- monoclinic Ca2Mg2SiGe5 (Pm): PET-OMAD-S (machine-learned potential) formation energy per atom -0.2 eV/atom
- rhombohedral MgPb4S5 (R3m): LDA formation energy per atom -0.6 eV/atom
- Al4N3As (Pmm2): PET-MAD-S 1.6 (machine-learned potential) formation energy per atom -1.1 eV/atom
- InGa4P2As3 (R3m): r²SCAN formation energy per atom -0.4 eV/atom